r2SCAN predicts that garnet-type Ca3Tm2Ge3O12 has a crystal density of 5.59 g/cm³ and a formation energy with respect to competing phases of -32 meV/atom.
r²SCAN+D4 gives Hf3TeS (space group P4/nmm, #129) a magnetic moment of 0.00 μB per atom.
r2SCAN gives CeTi14Sn4TcO40 (space group P-1, #2) a bulk elastic modulus of 194 GPa.
r2SCAN predicts that the (001) surface of MoSi2-type FeAl2 (space group I4/mmm) has an E_surf of 1.60 J/m^2.